hexagonal SnNi (#191) by r²SCAN+SOC -> DOS within ~0.2 eV of E_F 0.606 states/eV per atom
SrCaAg2Ga2 (P-3m1) by r²SCAN -> DOS within ~0.2 eV of E_F 0.616 states/eV per atom
trigonal CoFe2 (#164), +3% (0001) biaxial strain, out-of-plane dimension fixed by HSE06 -> DOS within ~0.2 eV of E_F 0.350 states/eV per atom, spin polarization ratio near the Fermi energy -39.00 %, largest local magnetic moment (spin contribution) 3.199 μ_B, strain energy 25.35 meV/atom, direction-averaged in-plane stress σ_ip (positive for tension) 10.27 GPa
tetragonal Al3GaCu2 (#115) by GAM -> DOS within ~0.2 eV of E_F 0.284 states/eV per atom
cubic Cu4NbIn (#216) by vdW-DF-cx (remark: doubtful: a missing or small moment may come from starting with too little spin, or none) -> DOS within ~0.2 eV of E_F 1.196 states/eV per atom, largest local magnetic moment (spin contribution) 0.001 μ_B
LaNiCuGa (R3m), -1.5% uniaxial strain along [1-100] by r²SCAN+rVV10 -> DOS within ~0.2 eV of E_F 0.668 states/eV per atom, mean Fermi velocity ⟨v_F⟩ 4.128 10⁵ m/s, strain energy 1.573 meV/atom, stress along the uniaxial loading direction (positive for tension) -1.853 GPa
tetragonal Cu2ZrCa (#123), constrained to the CaZrIr2 lattice by HSEsol -> DOS within ~0.2 eV of E_F 0.692 states/eV per atom
AuPd4In (P3m1), on the lattice of AuAg4In by r²SCAN+SOC (remark: doubtful) -> DOS within ~0.2 eV of E_F 1.005 states/eV per atom
tetragonal ZrSc2CdO (#123), constrained to the MgSc2ZrO lattice by PBEsol -> DOS within ~0.2 eV of E_F 0.541 states/eV per atom, direction-averaged Drude plasma frequency 3.501 eV, ħω_p,ab 3.240 eV, c-axis unscreened plasma energy 3.970 eV, mean ρ_0 × λ over crystal directions 16.04 10⁻¹⁶ Ω m², ab-plane ρ × λ 17.95 10⁻¹⁶ Ω m²
rhombohedral Zr2Mg3 (#166) by PBEsol -> DOS within ~0.2 eV of E_F 0.809 states/eV per atom
orthorhombic OsMn2Si (#47), biaxially strained by -1.2% in the (100) plane by LDA -> DOS within ~0.2 eV of E_F 0.792 states/eV per atom, mean Fermi velocity ⟨v_F⟩ 2.201 10⁵ m/s, spin polarization ratio near the Fermi energy 61.42 %, largest local magnetic moment (spin contribution) 2.356 μ_B
MnCo3Ga4 (P4/mmm), +1% uniaxial strain along [001] by PBEsol -> DOS within ~0.2 eV of E_F 0.425 states/eV per atom, spin polarization ratio near the Fermi energy -3.35 %, largest local magnetic moment (spin contribution) 2.396 μ_B, strain energy 0.233 meV/atom, stress along the uniaxial loading direction (positive for tension) 0.774 GPa
IrRh2Al3 (Cmmm) by WC -> DOS within ~0.2 eV of E_F 0.331 states/eV per atom
rhombohedral NiLa2Te (#166), constrained to the La2PtTe lattice by HSE03 -> DOS within ~0.2 eV of E_F 0.412 states/eV per atom, mean Fermi velocity ⟨v_F⟩ 2.360 10⁵ m/s
monoclinic AgBrCl (#11), uniaxial strain ε = +1% along [010] by vdW-DF3-opt2 -> DOS within ~0.2 eV of E_F 0.714 states/eV per atom
orthorhombic MoMn3 (#71), biaxially strained by -0.8% in the (001) plane by TM -> DOS within ~0.2 eV of E_F 1.072 states/eV per atom, mean Fermi velocity ⟨v_F⟩ 2.797 10⁵ m/s, spin polarization ratio near the Fermi energy 43.38 %, largest local magnetic moment (spin contribution) 1.758 μ_B
Ta6O (C2/m), +2.4% biaxial strain in the (001) plane by PBEsol -> DOS within ~0.2 eV of E_F 0.507 states/eV per atom, strain energy 18.21 meV/atom, direction-averaged in-plane stress σ_ip (positive for tension) 7.500 GPa
tetragonal Cu4Si (#87), uniaxial strain ε = +0.75% along [001] by HSE06 -> DOS within ~0.2 eV of E_F 0.182 states/eV per atom, strain energy 0.211 meV/atom, stress along the uniaxial loading direction (positive for tension) 0.908 GPa
BaLa2Se3 (P-3m1) by WC -> DOS within ~0.2 eV of E_F 0.490 states/eV per atom
monoclinic SrCaSb2As2 (#6) by PBEsol -> DOS within ~0.2 eV of E_F 0.276 states/eV per atom
tetragonal Ag5Pt (#123) by HSE12s -> DOS within ~0.2 eV of E_F 0.252 states/eV per atom
SrPd2Ga (R-3m) by WC -> DOS within ~0.2 eV of E_F 0.469 states/eV per atom, mean Fermi velocity ⟨v_F⟩ 6.260 10⁵ m/s
ZrTaSeTe3 (P3m1) by r²SCAN+D3(BJ) -> DOS within ~0.2 eV of E_F 0.478 states/eV per atom
rhombohedral MoCu2Br6 (#148) by optB86b-vdW -> DOS within ~0.2 eV of E_F 0.499 states/eV per atom, spin polarization ratio near the Fermi energy 99.33 %, largest local magnetic moment (spin contribution) 1.795 μ_B